First-principles data

[HSE06] diamond cubic elemental silicon, Ir interstitial, charge 0, spin 1/2, about Cs symmetry, nucleus: Si with 4 Si at 2.35 to 2.36 Å, 8.12 Å from the atom with the most spin, mean of 2 alike (remark: the isotropic part lacks core polarization): isotropic ²⁹Si hyperfine parameter A_iso = -12.7 MHz, axial component b of the ²⁹Si hyperfine tensor (A∥ = a + 2b) = -1.46 MHz